First-principles data

compound; space group; case; functional; remark; result
1L-HfSe₂ on polar 1L-Ga₂Se₃ (α-In₂Se₃ type); -; 1×1 cell on a 1×1 polar layer, mismatch taken up by the polar layer, as its dipole flips from pointing away from HfSe₂ to pointing at it; rev-vdW-DF2; "not checked against measurements; rough, as the gap is nearly or fully closed; sensitive to the choice of valence shells"; ΔE 0.64 meV/Å^2
surface reaction CH₃CH₂OH(ads) → CH₃CH₂O(ads) + H(ads) on Cp-covered Ir(111) (1.9 Cp nm⁻²); -; periodic surface cell of 1.61 square nanometres; harmonic transition-state theory on rev-vdW-DF2; "this method missed its lab check on clean surfaces' barriers; the layer has a lower arrangement that the search missed; any barrier to entering the layer is left out"; base-10 logarithm of the reaction probability per incident gas molecule at 300 °C, if not blocked by the layer -3.0
wurtzite AlN; P63mc; C on N's site next to a vacancy of N, charge 0, Cs symmetry; PBEsol at r2SCAN's lattice; -; average distance between the defect C atom and 3 neighboring Al atoms 1.887 Å
rutile (TiO₂); -; Ir_Ti defect, charge +2, spin 3/2, about D2h symmetry, nucleus: O with 3 Ti at 1.93 to 2.00 Å, 4.56 Å from the atom with the most spin, mean of 8 alike; DD-PBE0 on HSE06 geometries; -; "isotropic hyperfine parameter a for ¹⁷O -0.18 MHz; anisotropic ¹⁷O hyperfine coupling constant b (A∥ = a + 2b) -0.40 MHz; net unpaired spin inside the atomic Voronoi polyhedron 0.006 electrons"
Pt(MeCp)Me3 adsorbed on amorphous InGaZnO4 with 6.9 OH per nm²; -; coverage 0.86 per nm², intact; r2SCAN+rVV10; "partly dissociated, with a bond stretched by over 18%; one small patch, and a learned potential made the glass; the surface is metastable, as it has a lower form; a bond of the surface opens"; "shortest Pt-O bond length between adsorbate and surface 2.23 Å; shortest C-Zn bond length between adsorbate and surface 2.23 Å; maximum change in Pt–C bond length upon adsorption 1.534 Å; largest change in d(C–C) from the free to the adsorbed molecule -0.050 Å"
clean nickel (111) surface; -; ordered monolayer of the amine C6H7N (R-NH2 → RNH2*, R = phenyl), 4.81 molecules/nm², 2 per cell; rev-vdW-DF2; "not checked against measurements; uncertain by about 0.2 μB"; coating-induced spin moment change of the ferromagnetic slab -0.3 μB per molecule
decomposition of CH₃CH(CH₃)NCCH₂* into CH₃C(CH₃)NCCH₂* and H* over Ni/Si-terminated NiSi(010) (lattice constants ordered b < a < c); -; -; harmonic transition-state theory on rev-vdW-DF2; this method missed its lab check on barriers; "log₁₀ of the forward rate constant kf (s⁻¹) at 200 °C 4.3; log₁₀ of the forward rate constant kf (s⁻¹) at 300 °C 5.7; log₁₀ of the forward rate constant kf (s⁻¹) at 400 °C 6.7; log10 of the reverse reaction rate per site in s⁻¹ at unit coverages and 300 °C 6.5; log10 of the reaction probability per incident gas molecule at 300 °C 0.0"
hydroxylated α-Al2O3(1-102), with 4.1 terminal OH and 4.1 bridging OH per nm², after adsorbing 4.9 HCl per nm²; -; reaction HCl(g) → HCl(surface, split or whole), 1.22 nm² cell; r2SCAN+rVV10; "not checked against measurements; the starting surface has a lower form"; "average ΔE of reaction over the coverage range from zero to the present coverage -1.78 eV; mean energy change of the reaction on going from 3.3 nm⁻² to this coverage -1.11 eV"
substitutional Sb on the Ni site in amorphous Ni₆₀Nb₄₀; -; site average; r²SCAN; "not checked against measurements; a learned potential made the glass; only 2 sites gave a value; sites were chosen for an easy hop of the host's atom"; "attractive interaction energy with a neighbouring Ni vacancy (negative if repulsive) 0.47 eV; energy barrier for hopping into an adjacent Ni vacancy 0.16 eV"
product-side complex on the gas-phase ligand-exchange pathway from PtF₆ + SiH₂Cl₂ to PtHF₅ + SiHCl₂F; -; S = 1; PBE0-D3(BJ)//ωB97X-D3(BJ); "not checked against measurements; strong spin-orbit coupling is left out"; enthalpy relative to the separated reactants at 298 K -224.8 kJ mol⁻¹
reaction Si2H6* → 2 SiH3* on Si-terminated IrSi(011) (axes b < a < c) precovered with 4.4 PF3 per nm²; -; periodic surface cell of 1.57 square nanometres; r2SCAN+rVV10//rev-vdW-DF2; "the same calculation in rev-vdW-DF2 missed its lab check on clean surfaces' barriers; only an estimate, as no saddle converged; further bonds break past the saddle"; "Ea from the adsorbed reactant 1.21 eV; saddle-point energy with respect to the gaseous reactant 0.85 eV"
amorphous Ga-Zn-O with Ga:Zn = 5:1; -; "Ga atom (bonded to 4 O; to 5 O without the defect; 2.44 Å from the defect) at an O vacancy (charge +2; the missing O was bonded to 2 Ga and 1 Zn; nearest metals Zn at 2.2 Å, Ga at 2.4 Å, Ga at 2.9 Å, Zn at 3.3 Å and Ga at 3.3 Å)"; r²SCAN; "not checked against measurements; a learned potential made the glass; includes a lasting rearrangement of the glass; without the cell's charged background, about 0.2 eV higher per unit of positive charge; with the core hole its sign may differ"; "initial-state Ga 1s core-level shift (CLS) from the mean Ga binding energy in the defect-free film 0.00 eV; initial-state ΔBE(Ga 1s) vs. the same atom without the defect -0.01 eV"
amorphous In-Ga oxide (In:Ga = 1:5); -; "O atom (bonded to 2 In and 2 Ga; 3.21 Å from the defect) at an O vacancy (charge 0; the missing O was bonded to 1 In and 2 Ga; nearest metals Ga at 1.5 Å, In at 1.8 Å, Ga at 2.3 Å, Ga at 3.2 Å and Ga at 3.4 Å)"; LAK on r2SCAN geometries; "such values missed their lab check; a learned potential made the glass"; ¹⁷O C_Q -1.86 MHz
reaction Ru(dmbd)* → Ru(CH3C(CH)C(CH2)CH3)* + H* on Ru/Si-terminated CsCl-type RuSi(110) precovered with 14.4 Si per nm²; -; 0.97 nm² cell, dmbd: 2,3-dimethylbutadiene; rev-vdW-DF2; "this method missed its lab check on clean surfaces' barriers; the barrier may be too high, as the path starts above the reactants' lowest state; the surface itself rearranges; the layer rearranges into a higher form than its reference, and a lower one may exist; the barrier may be too low, as DFT didn't follow the whole path"; Ea from the adsorbed reactant 1.93 eV
ordered In₀.₅Al₀.₅P; P4̄m2; Co_Al defect; r²SCAN; -; "Bader charge on Co for defect charge state q = +1 0.45 e; Bader charge on Co for defect charge state q = -1 0.66 e; Bader charge on Co for defect charge state q = -2 0.44 e"
polar orthorhombic (Pca21) HfO2 with uncompensated vacancies on 3.12% of the O sites; -; (001) film at -2% biaxial strain, Hf32O62 cell, lowest unconstrained path found for polarization reversal in 32 formula units; DFT-LDA; "not checked against measurements; a path that begins at a vacancy wasn't tried"; ferroelectric switching barrier 33.7 meV per formula unit
clean silver (111) surface; -; ordered monolayer of the phosphonic acid C11H26NO3P (R-PO(OH)2 → RPO3H* + ½ H2, R = 11-aminoundecyl), 3.47 molecules/nm², 1 per cell; rev-vdW-DF2; -; "gauche defect count of the molecular tails 0 per cell; mean number of surface anchoring bonds 3 per molecule; average adsorbate–substrate bond length d(O–Ag) 2.40 Å"
crystalline InAs (F-43m) containing 6.25 Hg_In impurities per hundred In sites (1.1×10²¹ cm⁻³); -; neutral dopants in a periodic supercell, lattice constants fixed at the undoped r2SCAN+rVV10 values, without SOC; r²SCAN; not checked against measurements; rms hole–impurity matrix element times supercell volume at momentum transfer 0.73 Å⁻¹, 0.26 eV from the band edge 99 eV Å³
glassy In₂O₃; -; "In atom (bonded to 5 O; to 6 O without the defect; 3.42 Å from the defect) at interstitial H (charge -1; as a hydroxyl; nearest metals In at 2.5 Å, In at 2.7 Å, In at 2.8 Å, In at 2.9 Å and In at 2.9 Å)"; r²SCAN; "such values missed their lab check, which had only other elements; a learned potential made the glass; it may ionize in a larger cell; metals trap two of the electrons, and in HSE06 such forms are almost never as stable as charge +1; includes a lasting rearrangement of the glass; the sign means little, as η is near 1"; "¹¹⁵In NQCC (C_Q) -182 MHz; η (EFG) 0.96"
amorphous In-Ga-O with In:Ga = 1:2; -; "Ga atom (bonded to 5 O; 3.68 Å from the defect) at an O vacancy holding one H (charge +1; as H on metal; the missing O was bonded to 1 In and 2 Ga; nearest metals Ga at 1.9 Å, In at 2.3 Å, Ga at 2.5 Å, Ga at 2.8 Å and Ga at 3.5 Å)"; r²SCAN; "such values missed their lab check; a learned potential made the glass; the sign means little, as η is near 1"; "⁷¹Ga QCC (C_Q) -22.7 MHz; η (EFG) 0.96"
low-cristobalite SiO₂(101) (single-silanol coverage: 4.9 nm⁻²); -; "band of the rock of CH3 bonded to C (the 4th highest in wavenumber of 5 such; one mode per cell) at the reacting site after the step O-SiMe3* + [AlMe2(OiPr)]2 → O-Al2Me3(OiPr)2* + SiMe4 (earlier: SiMe3(NMe2) binds at O-H and loses NMe2 as HNMe2), slab model with a cell area of 1.6 nm²"; rev-vdW-DF2; "such values missed their lab check in r2SCAN+rVV10; the product may have lower forms"; harmonic frequency ω 496 cm-1
hydrogenated amorphous silicon carbide (a-SiC:H, 42 at.% H, Si₄₀C₄₄H₆₀ cell); -; reaction Si-CH3 + CH3OH → Si-OCH3 + CH4 of one molecule with one Si-CH3 bond, for the bond with the lowest-lying transition state identified; r2SCAN on r2SCAN+rVV10 geometries; "barely checked against measurements; the glass is a bond-switching model; probably about 0.2 eV too low, to judge by coupled cluster on molecules"; barrier height from the molecule's lowest-energy configuration adjacent to the bond 1.51 eV
V_N + 2F defect close to the interface of Si₃N₄ on the polar faces of GaN; -; 1.4 Å inside the a-Si₃N₄ layer, measured from interface 2 with the N-face (0001̄) of GaN; r²SCAN; "one site in one model; not checked against measurements"; "E_pass (vs. F₂ molecules, EF at GaN midgap, exothermic if negative) -7.93 eV; passivation reaction energy (negative if exothermic) from 2 HF, releasing H2 (Fermi level at mid-gap of GaN) -2.30 eV"
2H-MoTe₂; -; La_Mo defect; DD-RSH-CAM; this charge state isn't settled; "La–Te nearest-neighbour bond length for charge -3 3.00 Å; displacement of La from the lattice site in charge state -3 0.02 Å"